First-principles data

At the GGA-PBE level, CdAl2 (space group Immm) shows a density of states within about 0.2 eV of the Fermi level of 0.406 states/eV per atom and a mean Fermi velocity of 12.54 10⁵ m/s.
At the GGA-PBEsol level, the (010) surface of NaLiSb2Se4 (space group Cm) (14.3 Å film) shows a calculated smallest direct gap of 0.336 eV.